First-principles data

r²SCAN gives Sr2Sn2V4WMoO22 (space group P1) a ρ_calc of 4.44 g/cm^3, an energy relative to competing phases of 24 meV per atom and a cohesive energy of 5.75 eV/atom.

r²SCAN predicts that CaCu₂O₂ (space group I4₁/amd) has a shear modulus of 31 GPa and a Young's modulus of 83 GPa.